{"compound": "(100) surface of Si₀.₅Ge₀.₅ in the 2×1 reconstruction with one Cl at each end of every dimer", "system": "etch step (*Si)SiCl3 → *SiCl + SiCl2(g) (SiCl2 leaving; once the site has reacted with 2 HCl), at the Si (initially Cl 2.04/2.04/2.04 Å, Si 2.38 Å) where the 2.04 Å and 2.38 Å bonds break, 1.22 nm² cell area", "method": "r2SCAN+rVV10", "remark": "includes the strain of a crowded layer; one random arrangement of the alloy; so low a frequency is only rough", "lower limit of the transition-state imaginary vibrational frequency [cm-1]": 81}
{"compound": "2×1-reconstructed Si(001) with all other surface sites terminated by Cl", "system": "reaction Si2Cl6(g) → Si2Cl5* + Cl* (dissociative adsorption) at the two atoms of one dimer (bare Si and bare Si), periodic cell with a 2.36 nm² cross section", "method": "r2SCAN+rVV10", "remark": "so low a frequency is only rough", "lower limit of the transition-state imaginary vibrational frequency [cm-1]": 109}
{"compound": "AlN(10-10) with each topmost Al capped by one NH₂ and each topmost N by one H", "system": "etch step *Al + *NH + HF(g) + HF(g) → *Al-F + *NH-H + HF(g) (HF splitting its H-F bond over Al and NH, with a second HF as the proton's relay), periodic slab with a lateral area of 0.93 nm²", "method": "r2SCAN+rVV10", "remark": "other bonds change too; the saddle covers only a later part of the step; so low a frequency is only rough", "lower limit of the transition-state imaginary vibrational frequency [cm-1]": 108}
{"compound": "hydroxylated wurtzite ZnO(0001), with 5.6 bridging OH per nm²", "system": "etch step *Zn + *OH + HF(g) + HF(g) → *Zn-F + HF(g) + H2O(g) (HF turning OH into H2O, with a second HF as the proton's relay), 1.08 nm² cell", "method": "r2SCAN+rVV10", "remark": "the polar slab has an unscreened field; the saddle covers only a later part of the step; so low a frequency is only rough", "lower limit of the transition-state imaginary vibrational frequency [cm-1]": 48}